Computed values

HfTi2Si3 in C2 | LAK | near-Fermi-level density of states (DOS, window half-width ≈ 0.4 eV) 0.384 states/eV per atom
Y<sub>3</sub>Co<sub>2</sub>, slab cut parallel to the (0001) plane, about 12 Å thick, with Er for the outermost Y | DFT (LDA) | net magnetic moment μ 0.50 μB per atom
Sr<sub>2</sub>RuCo<sub>3</sub>Ge<sub>4</sub> in C222 | r2SCAN+rVV10 | near-Fermi-level density of states (DOS, window half-width ≈ 0.4 eV) 0.547 states/eV per atom
PtTeCl2, neutral Te-on-Pt antisite in a sheet, 32-atom cell | HISS | IP 7.72 eV